r2SCAN meta-GGA run on cubic Mo (No. 229), uniaxial tension along [111] superimposed on a constant hydrostatic pressure of 8 GPa, other stress components relaxed, stress and strain relative to the hydrostatic state finished: volume change at 15% tensile strain = 5.2 %, volume change at 17.5% tensile strain = 6.2 %, volume change at 20% tensile strain = 7.1 %, volume change at 22.5% tensile strain = 8.0 %, volume change at 25% tensile strain = 8.7 %, volume change at 27.5% tensile strain = 9.1 %
r2SCAN meta-GGA run on trigonal SiO₂ (No. 152), α-quartz structure, uniaxial strain perpendicular to the (112̄0) plane, in-plane lattice parameters fixed finished: volume change at 1.2% tensile strain = 1.2 %, volume change at 3% tensile strain = 3.0 %, volume change at 6% tensile strain = 6.0 %, volume change at 9% tensile strain = 9.0 %, volume change at 12% tensile strain = 12.0 %, volume change at 15% tensile strain = 15.0 %
r2SCAN meta-GGA run on C (No. 227), ordered substitutional alloy with N occupying 1/16 of the C sites, neutral C₁₅N supercell, space group R3m, (111)[112̄] shear, all other stress components relaxed (remark: the cell distorts with no load, and only one orientation of that was followed) finished: ΔV/V0 at shear strain γ = 1.4% = 0.0 %, ΔV/V0 at shear strain γ = 3.5% = -0.1 %, ΔV/V0 at shear strain γ = 5.2% = -0.1 %, ΔV/V0 at shear strain γ = 6.1% = -0.1 %, ΔV/V0 at shear strain γ = 7% = -0.1 %, ΔV/V0 at shear strain γ = 8.8% = -0.2 %
r2SCAN meta-GGA run on orthorhombic TiSi₂ (No. 70), C54 crystal, b axis shortest and c longest, stretched parallel to [110], all but the axial stress relaxed finished: volume change at 14% tensile strain = 11.6 %, volume change at 14.6% tensile strain = 12.0 %, volume change at 15% tensile strain = 12.3 %, volume change at 15.3% tensile strain = 12.6 %, volume change at 15.6% tensile strain = 12.8 %, volume change at 16.2% tensile strain = 13.5 %
r2SCAN meta-GGA run on cubic Rh (No. 225), isotropic in-plane tensile strain, (111) orientation, out-of-plane lattice spacing optimized (remark: run without spin, though a magnetic state lies lower at the highest stress) finished: dilatation (V − V0)/V0 at ε_biaxial = 0.8% = 1.2 %, dilatation (V − V0)/V0 at ε_biaxial = 2% = 2.9 %, dilatation (V − V0)/V0 at ε_biaxial = 4% = 5.9 %, dilatation (V − V0)/V0 at ε_biaxial = 6% = 8.8 %, dilatation (V − V0)/V0 at ε_biaxial = 8% = 11.7 %
r2SCAN meta-GGA run on cubic InP (No. 216), tensile axis ∥ [100], all other σij = 0 finished: volume change at 30% tensile strain = 13.6 %, volume change at 32.5% tensile strain = 14.5 %, volume change at 35% tensile strain = 15.2 %, volume change at 37.5% tensile strain = 15.3 %, volume change at 40% tensile strain = 14.0 %
r2SCAN meta-GGA run on MgO (Fm-3m), in shear on (001) along [100], other stresses relaxed finished: ΔV/V0 at shear strain γ = 1.4% = 0.0 %, ΔV/V0 at shear strain γ = 3.5% = 0.0 %, ΔV/V0 at shear strain γ = 7% = 0.0 %, ΔV/V0 at shear strain γ = 10.5% = 0.1 %, ΔV/V0 at shear strain γ = 14% = 0.3 %, ΔV/V0 at shear strain γ = 17.5% = 0.8 %
r2SCAN meta-GGA run on cubic Ge (No. 227), tensile axis ∥ [100], all other σij = 0 finished: volume change at 30% tensile strain = 16.4 %
r2SCAN meta-GGA run on hexagonal GaN (No. 186), wurtzite-type, uniaxial deformation normal to (112̄0) without Poisson relaxation finished: volume change at 18% tensile strain = 18.0 %, volume change at 21% tensile strain = 21.0 %, volume change at 24% tensile strain = 24.0 %, volume change at 27% tensile strain = 27.0 %, volume change at 30% tensile strain = 30.0 %
r2SCAN meta-GGA run on AlN (No. 186), ordered substitutional alloy with Si occupying 1/8 of the N sites, wurtzite phase, neutral Al₈N₇Si cell with P3m1 symmetry, sheared on the (101̄0) plane in the [1̄21̄0] direction, all other stresses relaxed to zero finished: ΔV/V0 at shear strain γ = 1.4% = 0.0 %, ΔV/V0 at shear strain γ = 3.5% = -0.1 %, ΔV/V0 at shear strain γ = 7% = -0.2 %, ΔV/V0 at shear strain γ = 10.5% = -0.4 %, ΔV/V0 at shear strain γ = 14% = -0.8 %, ΔV/V0 at shear strain γ = 17.5% = -1.3 %
r2SCAN meta-GGA run on monoclinic HfO₂ (No. 14), baddeleyite type, a < b < c, β = 100°, shear plane (110), shear direction [001̄], all other σij = 0 finished: ΔV/V0 at shear strain γ = 12.2% = 1.9 %
r2SCAN meta-GGA run on cubic Cu (No. 225), pure shear stress on the (001) plane in the [110] direction finished: ΔV/V0 at shear strain γ = 1.4% = 0.0 %, ΔV/V0 at shear strain γ = 3.5% = 0.1 %, ΔV/V0 at shear strain γ = 7% = 0.4 %, ΔV/V0 at shear strain γ = 10.5% = 0.9 %, ΔV/V0 at shear strain γ = 14% = 1.5 %
r2SCAN meta-GGA run on cubic PtAl₂ (No. 225), fluorite structure, uniaxial tension along [111], all other stress components relaxed finished: volume change at 1% tensile strain = 0.3 %, volume change at 2.5% tensile strain = 0.7 %, volume change at 5% tensile strain = 1.4 %, volume change at 7.5% tensile strain = 2.1 %, volume change at 10% tensile strain = 2.7 %, volume change at 12.5% tensile strain = 3.0 %
r2SCAN meta-GGA run on cubic NiAl (No. 221), pure shear stress on the (110) plane in the [001] direction finished: ΔV/V0 at shear strain γ = 1.4% = 0.0 %, ΔV/V0 at shear strain γ = 3.5% = 0.1 %, ΔV/V0 at shear strain γ = 7% = 0.4 %, ΔV/V0 at shear strain γ = 10.5% = 0.9 %, ΔV/V0 at shear strain γ = 14% = 1.5 %, ΔV/V0 at shear strain γ = 17.5% = 2.3 %
r2SCAN meta-GGA run on RuAl (Pm-3m), in tension along [111], other stresses relaxed (remark: run without spin, though a magnetic state lies lower at the highest stress) finished: volume change at 1% tensile strain = 0.5 %, volume change at 2.5% tensile strain = 1.2 %, volume change at 5% tensile strain = 2.4 %, volume change at 7.5% tensile strain = 3.6 %, volume change at 10% tensile strain = 4.8 %, volume change at 12.5% tensile strain = 5.8 %
r2SCAN meta-GGA run on TiN (Fm-3m), under a constant hydrostatic pressure of 8 GPa, in tension along [111], other stresses relaxed, stress and strain counted from the hydrostatic state finished: volume change at 1% tensile strain = 0.5 %, volume change at 2.5% tensile strain = 1.2 %, volume change at 5% tensile strain = 2.5 %, volume change at 7.5% tensile strain = 3.8 %, volume change at 10% tensile strain = 5.3 %, volume change at 12.5% tensile strain = 6.8 %
r2SCAN meta-GGA run on hexagonal SiC (No. 186), 4H polytype, pure shear stress on the (0001) plane in the [11̄00] direction finished: ΔV/V0 at shear strain γ = 21% = -0.5 %, ΔV/V0 at shear strain γ = 24.5% = -0.8 %, ΔV/V0 at shear strain γ = 28% = -1.1 %, ΔV/V0 at shear strain γ = 28.9% = -1.3 %, ΔV/V0 at shear strain γ = 29.3% = -1.4 %
r2SCAN meta-GGA run on cubic Si (No. 227), under uniaxial strain perpendicular to (100), in-plane lattice parameters fixed finished: volume change at 36% tensile strain = 36.0 %
r2SCAN meta-GGA run on cubic BAs (No. 216), tensile axis ∥ [111], all other σij = 0 finished: volume change at 15% tensile strain = 13.5 %, volume change at 16.2% tensile strain = 14.7 %, volume change at 17.5% tensile strain = 15.9 %
r2SCAN meta-GGA run on rhombohedral Al₂O₃ (No. 167), corundum-type, under uniaxial compressive stress along [21̄1̄0] finished: relative volume change at 0.8% compressive strain = -0.4 %, relative volume change at 2% compressive strain = -1.0 %, relative volume change at 4% compressive strain = -2.0 %, relative volume change at 6% compressive strain = -2.8 %, relative volume change at 8% compressive strain = -3.5 %, relative volume change at 10% compressive strain = -3.9 %
r2SCAN meta-GGA run on LiNbO3 (R3c), LiNbO3-type structure, in tension along [0001], other stresses relaxed finished: volume change at 1% tensile strain = 0.5 %, volume change at 2.5% tensile strain = 1.2 %, volume change at 5% tensile strain = 2.5 %, volume change at 7.5% tensile strain = 4.0 %, volume change at 10% tensile strain = 5.6 %
r2SCAN meta-GGA run on Ru (P63/mmc), in tension along [0001], other stresses relaxed (remark: past the first instability in r2SCAN) finished: volume change at 22.5% tensile strain = 13.7 %
r2SCAN meta-GGA run on tetragonal In (No. 139), body-centred tetragonal structure, in tension along [001], other stresses relaxed (remark: in r2SCAN the structure is unstable, or nearly so, even before it's strained) finished: volume change at 15% tensile strain = 4.7 %, volume change at 17.5% tensile strain = 5.9 %, volume change at 20% tensile strain = 7.3 %, volume change at 22.5% tensile strain = 8.8 %, volume change at 25% tensile strain = 10.4 %, volume change at 27.5% tensile strain = 12.2 %
r2SCAN meta-GGA run on tetragonal WSi₂ (No. 139), C11b phase, strained along the (110) normal, no lateral cell relaxation (remark: past the first instability in r2SCAN) finished: volume change at 12% tensile strain = 12.0 %, volume change at 15% tensile strain = 15.0 %, volume change at 18% tensile strain = 18.0 %, volume change at 21% tensile strain = 21.0 %, volume change at 24% tensile strain = 24.0 %, volume change at 27% tensile strain = 27.0 %